Q: What does r2SCAN+rVV10 give for a V_Ni (q = 0) center (next to 4 Mn, 2 Ni and 6 Pd) in intermetallic Mn₂CoPd₂Ni₃ in Pmm2, orthorhombic (32-atom simulation cell, with respect to the elemental phases) (remark: doubtful: it includes the strain energy of another functional's geometry)?
A: The ΔE_f is 1.44 eV.

Q: What does MACE-MPA-0 (machine-learned potential) give for the (1 0 0) surface plane of MgZr₃N₄ (magnesium zirconium nitride) in I4/mmm, tetragonal (9.0 Å slab)?
A: The surface energy γ is 1.34 J m⁻².

Task: estimate the HSE06 result for a V_Cr (q = 0) center in WCr₂PtN (tungsten chromium platinum nitride) in P4/mmm, tetragonal (40-atom supercell) (remark: doubtful).
Answer: net spin magnetic moment per cell 0.137 μB

Q: What does PBEsol give for a P_Al (q = 0) center (site 2 of 3) in Al₆P₅Sb in C2, monoclinic (36-atom simulation cell, with respect to the elemental phases)?
A: The ΔE_f is 2.42 eV.

Q: What does HSE06 give for intermetallic Ti₃Cu₂Ga in P4/mmm, tetragonal?
A: The electronic density of states near the Fermi level (within about 0.4 eV) is 0.745 states/eV per atom.

Q: What does r2SCAN give for a 2D sheet of V₂Sn₃Se₁₀ (vanadium tin selenide) in C2/m, monoclinic (1 monolayer)?
A: The net magnetic moment μ is 0.14 Bohr magnetons per atom.

Q: What does r2SCAN give for intermetallic ScAuAgGa(1 1 0) in F-43m, cubic (4.6 Å slab)?
A: The electronic density of states near the Fermi level (within about 0.2 eV) is 0.474 states/eV per atom.

Task: estimate the PET-OMat-S (machine-learned potential) result for intermetallic MnFe₃Co₂ in Cmmm, orthorhombic.
Answer: atomic volume 11.5 Å³/atom

Q: What does HSE06 give for intermetallic Pd₄Au₄Bi(1 1 0) in I4/mmm, tetragonal (12.3 Å slab) (remark: doubtful: it includes the strain energy of another functional's geometry)?
A: The surface energy γ is 1.09 J m⁻².

Q: What does LDA give for La3Bi2Te in P-3m1?
A: The electronic density of states near the Fermi level (within about 0.2 eV) is 0.374 states/eV per atom.

Task: estimate the HSE06 result for the (0 0 1) surface plane of ZnVO₃ (zinc vanadium oxide) in P-1, triclinic (5.0 Å slab).
Answer: EA 3.64 eV

Task: estimate the HSE06 result for a neutral Zn vacancy (12-fold site) in Mg2Ir3Zn3 in Amm2 (24-atom cell, from the pure elements) (remark: doubtful: it includes the strain energy of another functional's geometry).
Answer: ΔE_f 3.02 eV

Task: estimate the PBEsol result for Au substituting for V in Mg2VO4 in Fd-3m (1 in 4).
Answer: electronic density of states near the Fermi level (within about 0.4 eV) 0.363 states/eV per atom and maximum atom-resolved spin moment 0.344 μB

Task: estimate the optPBE-vdW result for intermetallic FePt₂Ni₆(0 0 1) in C2/m, monoclinic (14.4 Å slab).
Answer: electronic density of states near the Fermi level (within about 0.2 eV) 1.251 states/eV per atom, DOS spin polarization near E_F -57.87 % and maximum atom-resolved spin moment 2.838 μB

Q: What does optB88-vdW give for a Cd_Al center in L21 AlCu₂Ti (substitution level 1/8) (remark: doubtful: it includes the strain energy of another functional's geometry)?
A: The energy of substitution is 0.91 eV.

Task: estimate the r2SCAN result for a Sb_Si center in Ba₂Ga₃Si (barium gallium silicide) in P-6m2, hexagonal (substitution level 1/4).
Answer: a-axis lattice constant 4.363 angstrom, c lattice constant 10.38 angstrom, doped-site bond distance d_avg, averaged over the 3 nearest neighbours 2.775 angstrom and lattice volume change on a per-atom basis 2.387 %